r2SCAN predicts that a Ga dangling bond (backed by three N) near the interface of SiO2 on GaN(1-100) (0.7 Å into the GaN from interface 2, total charge +1, reaction: Ga-H + H on an anion → bare Ga + H2) (remark: one path at one site in one model; not checked against measurements) has an energy of the transition state relative to the neutral dangling bond alone, H2 in the gas and a hole at the valence edge of GaN of -1.93 eV and an energy of the final state relative to the neutral dangling bond alone, H2 in the gas and a hole at the valence edge of GaN of -2.22 eV.